Q: What does HSEsol give for V8Te3Se (I4mm) (remark: doubtful: it includes the strain energy of another functional's geometry)?
A: The enthalpy of mixing ΔH_mix from the P4/nmm end members V2Se and V2Te is 2.157 meV/atom.